Relaxed structures from a DFT study of these cases:
- an O vacancy with added H near the interface of amorphous Al2O3 on β-Ga2O3(-201)
- an O vacancy near the interface of amorphous Al2O3 on β-Ga2O3(-201)

They can include metastable forms and reference structures, such as a clean host or a free molecule. Learned potentials proposed many of the starting structures, and made any amorphous part.

A periodic cell (Al48Ga60HO161, charge +1), relaxed in r2SCAN:
270
Lattice="10.5862 0 0 0.3246 10.5813 0 0 0 25.3893" pbc="T T T"
Al 0.464 9.936 0.022
Ga 5.977 8.674 0.121
Ga 3.686 6.655 0.206
Ga 9.884 2.253 0.34
Ga 7.831 0.134 0.414
Ga 1.694 4.236 0.432
O 3.381 4.855 0.83
O 5.453 6.939 0.798
O 0.986 2.678 1.095
O 0.395 5.513 1.085
O 7.602 9.074 1.058
O 4.77 9.942 1.113
O 9.594 0.46 1.186
O 3.886 1.906 1.238
O 6.219 4.008 1.159
O 8.39 6.128 1.174
O 6.656 1.416 1.279
O 2.621 7.681 1.291
O 10.487 8.484 1.323
O 1.853 10.425 1.313
O 8.835 3.365 1.439
Ga 6.466 5.872 2.015
Ga 4.347 3.753 2.078
Ga 2.084 1.596 2.22
Ga 1.047 7.175 2.237
Ga 8.697 8.014 2.185
Ga 3.219 9.272 2.156
Ga 5.08 0.783 2.41
Ga 7.281 2.876 2.476
Ga 9.397 4.933 2.475
Ga 10.844 10.103 2.626
O 4.952 5.297 3.133
O 2.775 3.199 3.172
O 7.136 7.345 3.183
O 3.326 0.382 3.296
O 5.512 2.519 3.336
O 9.896 6.709 3.275
O 7.678 4.619 3.357
O 2.074 6.029 3.442
O 4.292 8.187 3.435
O 1.502 8.826 3.398
O 0.639 1.066 3.49
O 9.272 9.423 3.495
O 6.456 10.258 3.538
O 8.324 1.748 3.633
O 10.52 3.933 3.605
Ga 3.794 6.485 3.943
Ga 5.994 8.533 3.999
Ga 10.019 2.251 4.143
Ga 1.671 4.348 4.067
Ga 7.801 0.081 4.176
Ga 3.199 0.533 5.143
Ga 9.759 6.894 5.133
Ga 5.382 2.646 5.185
Ga 7.579 4.731 5.19
Ga 1.411 8.956 5.227
O 4.902 0.959 5.726
O 3.088 9.439 5.745
O 7.082 3.061 5.763
O 9.244 5.241 5.772
O 0.846 7.301 5.757
O 4.228 3.838 5.939
O 1.499 4.498 5.938
O 6.409 5.917 5.93
O 3.679 6.609 5.864
O 5.91 8.71 5.927
O 2.074 1.73 5.96
O 9.876 2.394 5.999
O 8.618 8.055 6.05
O 10.833 10.187 5.96
O 7.688 0.194 6.05
Ga 4.841 5.363 6.944
Ga 1.911 6.237 6.947
Ga 7.026 7.415 6.877
Ga 4.096 8.351 6.931
Ga 0.531 1.158 6.989
Ga 8.126 2.033 7.026
Ga 2.687 3.257 6.979
Ga 10.312 4.145 6.97
Ga 9.333 9.617 6.965
Ga 6.241 10.503 6.985
O 9.338 0.783 8.002
O 6.559 1.462 8.012
O 0.929 2.911 7.996
O 8.752 3.59 8.008
O 3.113 5.028 7.987
O 0.352 5.667 7.996
O 5.296 7.127 7.962
O 2.543 7.777 7.961
O 4.707 9.888 7.975
O 1.556 0.067 8.205
O 3.737 2.192 8.2
O 5.909 4.328 8.209
O 10.286 8.535 8.222
O 8.034 6.49 8.322
Ga 3.243 0.518 8.772
Ga 5.404 2.659 8.8
Ga 7.592 4.725 8.826
Ga 9.821 6.854 8.804
Ga 1.41 8.969 8.781
Ga 7.313 9.574 9.439
H 7.371 7.195 9.505
Ga 5.09 7.283 9.821
Ga 9.206 0.905 9.881
Ga 0.787 3.058 9.863
Ga 2.972 5.159 9.865
O 6.904 7.675 10.265
O 0.319 1.364 10.396
O 2.496 3.473 10.396
O 4.673 5.604 10.415
O 8.972 9.815 10.367
O 5.864 0.001 10.574
O 3.118 0.654 10.622
O 8.041 2.139 10.602
O 10.211 4.261 10.624
O 1.817 6.362 10.639
O 3.981 8.473 10.598
O 1.241 9.103 10.625
O 5.302 2.795 10.653
O 7.483 4.923 10.677
O 9.649 6.995 10.657
Ga 1.351 0.292 11.635
Ga 6.49 1.519 11.615
Ga 10.038 8.769 11.62
Ga 4.656 10.012 11.606
Ga 3.533 2.422 11.668
Ga 8.671 3.655 11.664
Ga 5.7 4.538 11.708
Ga 0.27 5.781 11.693
Ga 2.426 7.894 11.678
Ga 7.928 6.61 11.806
O 1.987 1.821 12.636
O 10.683 10.298 12.597
O 4.737 1.178 12.698
O 6.941 3.321 12.727
O 4.13 3.975 12.655
O 6.309 6.103 12.671
O 8.515 8.188 12.655
O 2.869 9.62 12.657
O 7.522 0.469 12.822
O 9.725 2.585 12.823
O 1.309 4.686 12.84
O 9.132 5.417 12.793
O 0.673 7.545 12.766
O 5.695 8.899 12.765
O 3.459 6.854 12.926
Ga 9.218 0.912 13.356
Ga 0.827 3.013 13.4
Ga 7.354 9.379 13.393
Ga 2.97 5.163 13.463
Ga 5.145 7.295 13.467
Al 2.793 9.742 14.432
Al 4.673 1.215 14.51
Al 6.891 3.388 14.532
Al 9.151 5.49 14.628
Al 0.562 7.65 14.59
O 4.461 10.149 14.91
O 6.3 1.766 14.985
O 1.297 0.26 15.131
O 8.552 3.869 15.074
O 0.202 5.979 15.109
O 2.167 8.242 15.145
O 9.087 0.988 15.185
O 0.744 2.931 15.222
O 5.671 4.543 15.195
O 7.258 9.501 15.235
O 3.53 2.314 15.343
O 2.89 5.059 15.266
O 8.014 6.681 15.303
O 5.334 7.383 15.301
O 9.986 8.762 15.386
Al 6.435 6.082 15.923
Al 1.861 1.724 16.009
Al 7.303 0.68 16.11
Al 4.07 3.9 16.095
Al 9.642 2.733 16.22
Al 5.563 9.063 16.157
Al 10.499 10.358 16.172
Al 1.365 5.158 16.449
Al 8.463 8.301 16.423
O 5.641 0.137 17.046
Al 2.343 8.313 16.957
O 0.11 1.379 17.12
O 7.971 2.255 17.064
O 10.474 4.182 17.183
O 3.951 9.056 17.244
O 8.72 10.199 17.225
O 1.51 6.785 17.34
O 6.747 8.081 17.324
O 2.648 4.165 17.423
O 6.936 5.247 17.386
O 1.043 9.463 17.442
O 2.608 1.04 17.542
O 5.096 3.516 17.655
O 9.312 7.19 17.694
Al 4.095 0.145 17.915
Al 6.974 3.401 18.09
Al 1.081 0.43 18.284
Al 8.215 5.938 18.36
Al 3.81 4.107 18.719
Al 0.329 7.417 18.686
Al 7.791 0.535 18.815
Al 10.215 4.098 18.918
O 8.462 4.248 18.985
Al 6.624 8.264 19.104
O 6.619 1.908 19.164
O 10.701 5.741 19.552
O 2.102 7.9 19.622
O 4.368 0.434 19.665
O 4.173 5.553 19.659
O 7.481 6.8 19.715
O 4.922 8.332 19.709
O 7.541 9.627 19.7
O 9.139 0.682 19.89
O 0.463 2.864 19.856
O 10.299 8.579 19.919
O 1.165 0.166 19.953
O 3.488 2.929 19.996
Al 3.606 7.167 20.111
Al 5.212 2.055 20.278
Al 1.94 3.058 20.816
Al 1.23 9.098 20.845
Al 4.41 9.703 20.794
Al 10.526 1.268 20.898
Al 9.053 9.596 20.859
O 5.813 3.709 20.97
Al 5.029 5.29 21.336
Al 0.328 5.813 21.301
Al 7.987 6.486 21.388
O 1.665 4.649 21.668
O 9.243 5.231 21.84
O 4.086 6.853 21.8
O 2.911 9.418 21.769
O 8.643 8.024 21.921
O 10.599 10.233 21.922
O 5.394 1.464 21.979
O 1.573 1.814 21.954
O 0.905 7.315 22.001
O 6.409 6.23 22.074
O 5.536 9.307 22.092
O 9.496 2.203 22.242
O 8.141 10.536 22.325
Al 6.157 0.059 22.748
Al 5.607 3.128 22.758
O 4.292 4.402 22.77
Al 5.484 7.629 22.823
Al 8.893 3.731 22.896
Al 9.261 0.637 23.209
Al 2.648 4.749 23.166
O 7.194 3.696 23.49
Al 3.104 9.396 23.555
Al 1.74 1.708 23.674
Al 0.978 7.36 23.732
Al 8.626 8.286 23.666
O 6.919 7.953 23.997
O 3.055 0.518 24.106
O 2.063 3.395 24.153
O 2.185 6.115 24.225
O 9.864 7.037 24.246
O 4.267 8.139 24.196
O 1.527 8.94 24.269
O 0.239 1.02 24.365
O 5.272 2.411 24.41
O 9.748 4.135 24.424
O 9.409 9.721 24.411
O 6.203 10.489 24.51
O 8.258 1.669 24.69
Al 4.489 0.966 25.139
Al 6.822 2.877 25.135
Al 9.582 5.654 25.298

A periodic cell (Al48Ga60HO161, charge +3), relaxed in HSE06:
270
Lattice="10.5862 0 0 0.3246 10.5813 0 0 0 25.3893" pbc="T T T"
Al 0.468 9.936 0.013
Ga 5.981 8.674 0.114
Ga 3.686 6.654 0.188
Ga 9.885 2.251 0.335
Ga 7.84 0.129 0.415
Ga 1.689 4.243 0.4
O 3.374 4.854 0.814
O 5.452 6.941 0.79
O 0.99 2.685 1.077
O 6.233 4 1.134
O 0.392 5.511 1.086
O 7.599 9.075 1.066
O 4.772 9.929 1.115
O 9.595 0.456 1.187
O 3.887 1.9 1.216
O 8.392 6.118 1.183
O 6.657 1.396 1.286
O 2.629 7.664 1.297
O 10.482 8.477 1.341
O 1.844 10.416 1.303
O 8.856 3.348 1.461
Ga 4.343 3.749 2.04
Ga 6.465 5.867 1.987
Ga 3.216 9.266 2.125
Ga 2.077 1.597 2.184
Ga 1.047 7.161 2.22
Ga 8.699 8.005 2.178
Ga 5.079 0.776 2.376
Ga 7.285 2.867 2.446
Ga 9.398 4.922 2.471
Ga 10.845 10.094 2.616
O 4.949 5.291 3.106
O 2.778 3.191 3.167
O 7.136 7.34 3.181
O 3.308 0.379 3.256
O 5.508 2.529 3.295
O 9.891 6.699 3.281
O 7.678 4.593 3.355
O 1.511 8.823 3.389
O 0.637 1.065 3.478
O 2.068 6.031 3.456
O 4.286 8.191 3.454
O 9.272 9.424 3.508
O 10.516 3.93 3.62
O 6.432 10.27 3.569
O 8.304 1.753 3.666
Ga 3.796 6.479 3.913
Ga 5.994 8.53 3.968
Ga 10.015 2.246 4.129
Ga 1.669 4.342 4.05
Ga 7.791 0.079 4.153
Ga 3.12 0.558 5.07
Ga 5.339 2.707 5.11
Ga 9.758 6.874 5.124
Ga 7.581 4.673 5.175
Ga 1.46 8.929 5.201
O 4.813 1.033 5.649
O 7.03 3.026 5.796
O 9.223 5.229 5.771
O 0.826 7.32 5.776
O 3.109 9.468 5.768
O 2.048 1.745 5.949
O 4.196 3.854 5.925
O 1.482 4.507 5.936
O 6.375 5.86 5.875
O 3.679 6.628 5.859
O 5.951 8.721 5.947
O 10.891 10.197 5.923
O 9.848 2.377 6
O 7.649 0.137 6.077
O 8.618 8.048 6.071
Ga 7.029 7.303 6.817
Ga 6.128 10.579 6.789
Ga 4.811 5.366 6.917
Ga 1.89 6.237 6.943
Ga 4.114 8.339 6.923
Ga 9.422 9.601 6.858
Ga 0.527 1.177 6.967
Ga 8.103 2.004 7.03
Ga 2.663 3.271 6.953
Ga 10.285 4.149 6.974
O 5.328 7.142 7.941
O 9.301 0.74 7.979
O 0.91 2.912 7.984
O 8.718 3.552 8.021
O 3.106 5.042 7.976
O 0.33 5.679 7.999
O 2.55 7.788 7.955
O 4.798 9.906 7.986
O 6.498 1.338 8.06
O 1.551 0.069 8.196
O 3.72 2.193 8.178
O 5.892 4.322 8.188
O 8.053 6.443 8.203
O 10.264 8.557 8.21
Ga 3.239 0.511 8.724
Ga 5.385 2.671 8.76
Ga 7.573 4.759 8.784
Ga 9.759 6.873 8.77
Ga 1.399 8.966 8.75
H 5.964 0.243 9.628
Ga 9.186 0.901 9.839
Ga 0.798 3.057 9.84
Ga 3 5.182 9.843
Ga 5.214 7.305 9.807
O 0.304 1.363 10.364
O 2.505 3.493 10.361
O 4.698 5.632 10.391
O 6.931 7.638 10.354
O 9.127 9.768 10.352
O 5.943 0.002 10.574
O 3.16 0.653 10.595
O 5.302 2.768 10.636
O 10.235 4.247 10.632
O 9.692 6.996 10.646
O 4.07 8.481 10.633
O 1.319 9.095 10.614
O 8.035 2.088 10.651
O 7.488 4.858 10.656
O 1.854 6.359 10.669
Ga 7.512 9.237 10.944
Ga 1.342 0.327 11.613
Ga 3.523 2.463 11.633
Ga 8.708 3.638 11.635
Ga 2.51 7.872 11.643
Ga 10.225 8.728 11.63
Ga 5.684 4.582 11.694
Ga 0.289 5.769 11.685
Ga 7.925 6.529 11.672
Ga 4.531 10.037 11.719
Ga 6.487 1.687 11.776
O 8.402 8.326 12.459
O 1.99 1.844 12.588
O 4.129 3.996 12.623
O 10.717 10.304 12.595
O 7.533 0.365 12.727
O 4.753 1.171 12.694
O 6.338 6.1 12.665
O 5.803 8.954 12.706
O 2.87 9.633 12.672
O 9.728 2.572 12.815
O 6.935 3.324 12.75
O 1.325 4.691 12.841
O 9.136 5.461 12.761
O 0.666 7.557 12.797
O 3.5 6.878 12.94
Ga 9.226 0.898 13.346
Ga 0.831 3.022 13.398
Ga 5.199 7.318 13.439
Ga 2.982 5.182 13.472
Ga 7.381 9.377 13.611
Al 4.666 1.217 14.545
Al 2.782 9.747 14.464
Al 6.907 3.402 14.584
Al 9.151 5.53 14.605
Al 0.56 7.665 14.641
O 6.314 1.75 14.937
O 4.47 10.134 14.872
O 8.576 3.908 15.032
O 1.295 0.287 15.119
O 0.2 5.992 15.106
O 9.053 0.961 15.159
O 0.738 2.938 15.21
O 5.679 4.558 15.202
O 2.155 8.261 15.176
O 2.894 5.068 15.264
O 8.016 6.728 15.274
O 5.376 7.428 15.268
O 3.53 2.323 15.351
O 9.954 8.784 15.393
O 7.263 9.518 15.356
Al 6.452 6.106 15.917
Al 1.844 1.74 16.017
Al 4.066 3.917 16.116
Al 7.288 0.743 16.174
Al 9.647 2.791 16.215
Al 5.534 9.073 16.216
Al 10.486 10.389 16.175
Al 1.371 5.178 16.464
Al 8.46 8.325 16.502
O 5.586 0.182 17.022
O 7.94 2.346 16.97
Al 2.314 8.342 17.004
O 0.082 1.409 17.101
O 10.487 4.197 17.184
O 3.93 9.085 17.244
O 1.478 6.808 17.337
O 8.694 10.256 17.274
O 2.665 4.196 17.423
O 6.953 5.273 17.371
O 6.728 8.097 17.359
O 1.02 9.51 17.43
O 2.576 1.063 17.547
O 5.102 3.542 17.661
O 9.299 7.203 17.716
Al 4.063 0.176 17.929
Al 6.974 3.421 18.083
Al 1.042 0.469 18.294
Al 8.215 5.938 18.378
Al 3.816 4.124 18.734
Al 0.323 7.399 18.718
Al 7.779 0.496 18.893
Al 10.214 4.093 18.921
O 8.461 4.242 18.966
O 6.634 1.899 19.131
Al 6.61 8.244 19.147
O 10.683 5.734 19.558
O 2.099 7.906 19.593
O 4.368 0.441 19.665
O 4.167 5.567 19.666
O 7.474 6.782 19.733
O 4.905 8.338 19.713
O 7.536 9.598 19.741
O 0.461 2.85 19.84
O 9.138 0.665 19.925
O 10.302 8.575 19.927
O 1.156 0.167 19.951
O 3.485 2.928 19.984
Al 3.593 7.174 20.131
Al 5.222 2.06 20.267
Al 1.937 3.048 20.805
Al 1.232 9.102 20.84
Al 4.408 9.71 20.798
Al 10.528 1.258 20.922
O 5.809 3.71 20.946
Al 9.067 9.571 20.895
Al 5.025 5.291 21.335
Al 0.32 5.797 21.309
Al 7.983 6.469 21.408
O 1.66 4.637 21.653
O 9.24 5.213 21.844
O 4.083 6.85 21.808
O 2.907 9.407 21.756
O 1.562 1.809 21.944
O 8.654 8.002 21.927
O 10.606 10.217 21.934
O 5.425 1.46 21.958
O 0.911 7.296 21.995
O 6.401 6.227 22.081
O 5.524 9.31 22.096
O 9.496 2.189 22.253
O 8.148 10.504 22.348
Al 6.159 0.051 22.75
Al 5.609 3.123 22.736
O 4.287 4.389 22.75
Al 5.479 7.63 22.823
Al 8.894 3.718 22.903
Al 2.647 4.743 23.147
Al 9.264 0.627 23.217
O 7.192 3.684 23.471
Al 3.101 9.387 23.545
Al 1.732 1.704 23.663
Al 0.975 7.352 23.724
Al 8.624 8.292 23.665
O 6.918 7.961 23.991
O 3.047 0.512 24.089
O 2.055 3.392 24.132
O 2.178 6.1 24.218
O 9.863 7.037 24.247
O 4.26 8.131 24.193
O 1.527 8.929 24.267
O 0.236 1.017 24.365
O 5.272 2.406 24.388
O 9.732 4.131 24.434
O 9.411 9.718 24.424
O 6.192 10.487 24.509
O 8.256 1.669 24.699
Al 4.483 0.969 25.111
Al 6.819 2.874 25.105
Al 9.579 5.656 25.297

A periodic cell (Al48Ga60HO161, charge +3), relaxed in HSE06:
270
Lattice="10.5862 0 0 0.3246 10.5813 0 0 0 25.3893" pbc="T T T"
Al 0.479 9.942 0.013
Ga 5.994 8.679 0.119
Ga 3.701 6.662 0.186
Ga 9.897 2.26 0.331
Ga 7.857 0.133 0.419
Ga 1.699 4.255 0.389
O 3.385 4.861 0.815
O 5.466 6.949 0.806
O 1.002 2.698 1.077
O 6.245 3.998 1.126
O 0.397 5.52 1.084
O 7.611 9.082 1.079
O 4.785 9.925 1.134
O 9.611 0.462 1.192
O 3.896 1.901 1.217
O 8.402 6.134 1.181
O 6.669 1.391 1.296
O 2.655 7.665 1.316
O 10.508 8.485 1.344
O 1.861 10.424 1.307
O 8.872 3.358 1.461
Ga 4.357 3.748 2.029
Ga 6.49 5.867 1.984
Ga 3.229 9.275 2.135
Ga 2.09 1.608 2.181
Ga 1.062 7.165 2.219
Ga 8.72 8.011 2.175
Ga 5.094 0.779 2.377
Ga 7.297 2.875 2.438
Ga 9.418 4.932 2.463
Ga 10.873 10.102 2.617
O 4.972 5.286 3.099
O 2.793 3.196 3.168
O 7.157 7.351 3.201
O 3.324 0.384 3.269
O 5.518 2.531 3.293
O 7.686 4.619 3.335
O 9.909 6.713 3.277
O 1.547 8.839 3.405
O 0.655 1.078 3.478
O 2.081 6.034 3.452
O 4.3 8.199 3.492
O 9.3 9.423 3.503
O 8.322 1.763 3.649
O 10.529 3.944 3.617
O 6.444 10.28 3.591
Ga 3.814 6.47 3.884
Ga 1.682 4.347 4.049
Ga 6.013 8.542 3.97
Ga 7.822 0.086 4.126
Ga 10.028 2.26 4.116
Ga 3.132 0.578 5.077
Ga 5.356 2.724 5.106
Ga 9.768 6.902 5.121
Ga 7.584 4.722 5.154
Ga 1.496 8.943 5.218
O 4.818 1.05 5.67
O 7.052 3.066 5.752
O 9.23 5.257 5.759
O 3.694 6.6 5.836
O 0.845 7.331 5.77
O 3.151 9.491 5.826
O 4.2 3.863 5.913
O 1.484 4.517 5.935
O 6.376 5.898 5.881
O 0.334 10.21 5.915
O 7.694 0.145 6.036
O 2.057 1.758 5.955
O 9.86 2.399 5.987
O 5.931 8.778 6.019
O 8.617 8.07 6.073
Ga 5.889 0.059 6.757
Ga 7.044 7.318 6.849
Ga 4.113 8.219 6.833
Ga 4.831 5.338 6.935
Ga 9.451 9.618 6.857
Ga 0.527 1.195 6.969
Ga 8.132 2.053 7.003
Ga 2.667 3.293 6.955
Ga 10.288 4.169 6.97
Ga 1.875 6.233 6.958
O 2.569 7.795 7.929
O 9.322 0.75 7.957
O 6.558 1.415 7.955
O 0.914 2.917 7.989
O 8.735 3.584 8.008
O 3.106 5.05 7.978
O 0.327 5.691 8
O 5.318 7.165 7.953
O 1.575 0.067 8.175
O 3.744 2.238 8.169
O 5.91 4.318 8.187
O 8.062 6.456 8.208
O 10.298 8.559 8.193
O 4.919 10.07 8.198
Ga 3.154 0.655 8.809
Ga 5.434 2.647 8.776
Ga 7.585 4.771 8.799
Ga 9.766 6.893 8.784
Ga 1.427 8.966 8.764
H 5.452 10.064 9.034
Ga 9.161 0.881 9.826
Ga 5.181 7.262 9.845
Ga 0.756 3.049 9.858
Ga 2.973 5.153 9.861
O 9.085 9.748 10.317
O 0.283 1.341 10.351
O 2.473 3.463 10.366
O 4.677 5.587 10.39
O 6.898 7.621 10.354
O 3.098 0.666 10.641
O 7.999 2.067 10.613
O 5.273 2.758 10.631
O 10.189 4.235 10.636
O 9.676 6.993 10.645
O 4.029 8.461 10.616
O 1.293 9.087 10.613
O 6.141 10.522 10.626
O 7.468 4.856 10.658
O 1.828 6.345 10.667
Ga 7.436 9.273 10.889
Ga 1.315 0.313 11.64
Ga 8.649 3.607 11.634
Ga 10.172 8.722 11.624
Ga 6.425 1.577 11.686
Ga 3.486 2.442 11.679
Ga 5.665 4.535 11.71
Ga 0.249 5.763 11.691
Ga 7.881 6.536 11.691
Ga 2.479 7.868 11.657
Ga 4.569 10.017 11.712
O 8.353 8.331 12.428
O 1.935 1.838 12.612
O 4.091 3.984 12.63
O 10.673 10.294 12.586
O 7.497 0.361 12.748
O 4.698 1.183 12.723
O 6.904 3.283 12.724
O 6.299 6.069 12.674
O 2.857 9.621 12.67
O 9.685 2.556 12.808
O 1.282 4.678 12.84
O 9.105 5.468 12.767
O 0.638 7.554 12.794
O 5.726 8.897 12.794
O 3.461 6.852 12.944
Ga 9.183 0.885 13.352
Ga 0.777 3.015 13.407
Ga 2.937 5.163 13.475
Ga 5.154 7.267 13.484
Ga 7.33 9.36 13.596
Al 2.772 9.737 14.461
Al 4.646 1.21 14.558
Al 6.883 3.381 14.556
Al 9.129 5.518 14.609
Al 0.543 7.655 14.639
O 4.447 10.132 14.906
O 6.295 1.74 14.957
O 8.549 3.892 15.03
O 1.275 0.267 15.122
O 10.766 5.982 15.108
O 9.039 0.954 15.168
O 0.708 2.921 15.217
O 5.661 4.537 15.2
O 2.142 8.248 15.173
O 2.866 5.05 15.268
O 7.993 6.712 15.282
O 5.34 7.389 15.312
O 3.506 2.315 15.363
O 9.94 8.771 15.395
O 7.247 9.499 15.353
Al 6.434 6.077 15.925
Al 1.823 1.722 16.017
Al 4.047 3.904 16.121
Al 7.275 0.726 16.175
Al 9.627 2.772 16.22
Al 5.523 9.056 16.227
Al 10.472 10.374 16.176
Al 1.354 5.17 16.47
Al 8.442 8.313 16.496
O 5.584 0.164 17.04
O 7.938 2.324 16.994
Al 2.307 8.33 16.998
O 0.073 1.391 17.107
O 10.472 4.187 17.187
O 1.469 6.8 17.34
O 3.919 9.069 17.261
O 8.686 10.241 17.276
O 2.654 4.198 17.436
O 6.942 5.255 17.381
O 6.723 8.089 17.37
O 1.007 9.49 17.436
O 2.565 1.048 17.548
O 5.09 3.532 17.665
O 9.288 7.194 17.717
Al 4.053 0.164 17.933
Al 6.965 3.411 18.087
Al 1.035 0.449 18.292
Al 8.204 5.932 18.38
Al 3.811 4.124 18.738
Al 0.312 7.399 18.711
Al 7.772 0.496 18.887
Al 10.204 4.089 18.923
O 8.452 4.238 18.977
O 6.625 1.895 19.142
Al 6.608 8.244 19.151
O 10.679 5.732 19.558
O 2.095 7.899 19.605
O 4.356 0.439 19.671
O 4.168 5.565 19.673
O 7.468 6.779 19.737
O 4.906 8.334 19.726
O 7.53 9.6 19.748
O 0.452 2.849 19.848
O 9.129 0.661 19.929
O 10.297 8.57 19.929
O 1.149 0.161 19.953
O 3.482 2.929 19.991
Al 3.591 7.172 20.135
Al 5.213 2.056 20.268
Al 1.931 3.048 20.804
Al 1.229 9.095 20.839
Al 4.404 9.708 20.802
Al 10.525 1.255 20.917
Al 9.063 9.57 20.889
O 5.806 3.709 20.951
Al 5.027 5.291 21.337
Al 0.321 5.8 21.305
Al 7.984 6.467 21.408
O 1.66 4.638 21.653
O 9.243 5.215 21.848
O 4.082 6.848 21.816
O 2.904 9.405 21.762
O 1.563 1.806 21.943
O 8.653 8.001 21.926
O 10.603 10.215 21.938
O 5.423 1.459 21.963
O 0.912 7.296 21.998
O 6.403 6.226 22.088
O 5.515 9.311 22.109
O 9.496 2.187 22.256
O 8.148 10.494 22.364
Al 5.612 3.124 22.733
Al 6.157 0.051 22.754
O 4.293 4.392 22.758
Al 5.482 7.627 22.826
Al 8.899 3.719 22.898
Al 2.651 4.748 23.141
Al 9.27 0.626 23.215
O 7.198 3.684 23.467
Al 3.108 9.385 23.546
Al 1.739 1.705 23.659
Al 0.978 7.355 23.725
Al 8.627 8.303 23.658
O 6.923 7.965 23.997
O 3.052 0.511 24.094
O 2.063 3.393 24.129
O 2.175 6.097 24.226
O 9.865 7.047 24.249
O 4.263 8.124 24.204
O 1.536 8.928 24.274
O 0.244 1.02 24.368
O 5.279 2.408 24.39
O 9.737 4.134 24.434
O 9.418 9.722 24.433
O 6.191 10.487 24.516
O 8.263 1.674 24.706
Al 4.488 0.975 25.107
Al 6.828 2.877 25.095
Al 9.584 5.663 25.29
